First-principles data

compound, case, functional, remark, segregation energy from a substitutional site in bulk RuAl (negative if bound) [eV]
Ru substituting for Al at the Σ5 (310)[001] symmetric tilt grain boundary in RuAl with the CsCl structure, "substituting on the most open Al site, one antisite atom per 0.84 nm²", r2SCAN, not checked against measurements, -0.43